Calculated properties

Within PBEsol with a finer k-mesh on r²SCAN+rVV10 geometries, a zero-bias junction of w-Al<sub>0.67</sub>Sc<sub>0.33</sub>N(0001) with Ti-terminated TiN(111) on both sides (8 cation planes thick, ordered alloy with zigzag chains of the rarer cation, rock-salt TiN strained to fit the film, abrupt single-domain model, polarized from bottom to top, with one N vacancy in the layer of cation plane 7 from the bottom, one per 55 Å², neutral cell) (remark: not checked against measurements; the electrode is strained by up to 5.6%) is found to have an uncorrected E<sub>vac</sub> relative to N<sub>2</sub> at 0 K of 3.91 eV. a short-circuited Al(111)/wurtzite AlN(0001)/Al(111) capacitor (8 cation planes thick, fcc Al strained to fit the film, abrupt single-domain model, polarized from bottom to top, with one N vacancy in the layer of cation plane 6 from the bottom, one per 58 Å², neutral cell) was studied in r²SCAN+rVV10 (remark: not checked against measurements; an electrode reconstructed), where its uncorrected E<sub>vac</sub> relative to N<sub>2</sub> at 0 K equals 5.90 eV, its Bader electron transfer from the defect to the bottom electrode atoms equals 0.19 and its ΔN<sub>e</sub> (Bader, defect to top electrode's own atoms) equals -0.18.